DFT results

crystal & symmetry & method & average volume per atom [Å3/atom] \\
\hline
orthorhombic IrZnGa$_{2}$ & Cmcm & r²SCAN & 15.1 \\
orthorhombic Cs$_{2}$AgI & Cmcm & r2SCAN+rVV10 & 50.1 \\